Computed values

compound	symmetry	system	method	remark	principal ²⁹Si hyperfine value (smallest in size) [MHz]	principal ²⁹Si hyperfine value (middle in size) [MHz]	principal ²⁹Si hyperfine value (largest in size) [MHz]
4H-silicon carbide	-	Cl_{C}–P_{C}, 4H polytype, charge -1, spin 1/2, on the hexagonal site of C and the quasi-cubic site of C, about C1 symmetry, nucleus: Si with 3 C at 1.83 to 1.84 Å and 1 Cl at 2.38 Å, with the most spin	HSE06	probably depends on the cell's size; the isotropic part lacks core polarization	-28.8	-28.9	-141
alpha-quartz silica	-	Be_{Si}, charge -1, spin 1/2, about C1 symmetry, nucleus: Si with 4 O at 1.61 Å, 4.25 Å from the atom with the most spin	HSE06	the isotropic part lacks core polarization	-1.60	-1.62	-2.71
HfSiO4 (hafnium silicate)	I4_1/amd	Al_{Si}–Si_{Hf}, charge -2, spin 1/2, about C1 symmetry, nucleus: Si with 3 O at 1.67 to 1.77 Å, part of the defect and with the most spin	HSE06	the isotropic part lacks core polarization	-2348	-2351	-2511
silicon-I	-	Pt_{Si}–Sn_{Si}, charge +1, spin 1/2, about Cs symmetry, nucleus: Si with 4 Si at 2.35 to 2.36 Å, 3.77 Å from the atom with the most spin	HSE06	the isotropic part lacks core polarization	-7.38	-7.62	-16.0
zinc-blende Si0.5Ge0.5	-	P_{Ge}–O_{i}, an ordered alloy, charge 0, spin 1/2, about Cs symmetry, nucleus: Si with 4 Ge at 2.40 to 2.41 Å, 5.99 Å from the atom with the most spin, mean of 2 alike	HSE06	this charge is never the stable one; probably depends on the cell's size; sensitive to the k-mesh; the isotropic part lacks core polarization	-19.8	-20.8	-23.0
beta-Si3N4	P63/m	Tc on Si's site, charge +1, spin 1, about Cs symmetry, nucleus: Si with 4 N at 1.71 to 1.75 Å, 2.95 Å from the atom with the most spin	HSE06	the isotropic part lacks core polarization	-14.8	-15.2	-19.1
zinc-blende gallium arsenide	-	Si_{As}–V_{Ga}, charge -1, spin 1/2, about Cs symmetry, nucleus: Si with 3 Ga at 2.40 Å, part of the defect, 4.15 Å from the atom with the most spin	HSE06	this charge is never the stable one; the isotropic part lacks core polarization	-0.01	-1.60	-3.07